{"formula": "ZnGeO3 ilmenite", "xc": "DFT-r2SCAN", "electronic contribution to the dielectric constant": 4.01, "lowest zone-center optical phonon frequency [cm-1]": 132, "highest zone-centre vibrational frequency including the LO shift [cm-1]": 709, "mean polar phonon frequency [cm-1]": 232}
{"formula": "ScInS3", "sg": "I41/amd", "xc": "DFT-r2SCAN", "electronic contribution to the dielectric constant": 6.34}
{"formula": "monoclinic ZrO2", "sg": "P21/c", "measured": "ZrO2 (phase not stated): electronic permittivity = 4.8 (refractive index squared)", "xc": "r2SCANh", "electronic contribution to the dielectric constant": 4.61, "lowest zone-center optical phonon frequency [cm-1]": 102, "highest zone-centre vibrational frequency including the LO shift [cm-1]": 818}
{"formula": "Lu3AlO6", "sg": "Cmc21", "xc": "DFT-r2SCAN", "electronic contribution to the dielectric constant": 3.78}
{"formula": "BaGe7N10", "sg": "Pc", "xc": "DFT-r2SCAN", "electronic contribution to the dielectric constant": 4.71, "lowest zone-center optical phonon frequency [cm-1]": 29, "highest zone-centre vibrational frequency including the LO shift [cm-1]": 992, "mean polar phonon frequency [cm-1]": 48}
{"formula": "InZn3CuS5", "sg": "P1", "xc": "r2SCANh", "electronic contribution to the dielectric constant": 5.75, "lowest zone-center optical phonon frequency [cm-1]": 63, "highest zone-centre vibrational frequency including the LO shift [cm-1]": 357}
{"formula": "InSe2", "sg": "C2/m", "xc": "DFT-r2SCAN", "electronic contribution to the dielectric constant": 9.25}
{"formula": "Ta2AlO6", "sg": "P21/c", "xc": "r2SCANh", "electronic contribution to the dielectric constant": 5.15, "lowest zone-center optical phonon frequency [cm-1]": 72, "highest zone-centre vibrational frequency including the LO shift [cm-1]": 872}